First-principles data

formula & symmetry & functional & DOS(EF) [per eV per atom] \\
\hline
orthorhombic Cu2La3Zn & Cmmm, No. 65 & DFT-r2SCAN & 0.77 \\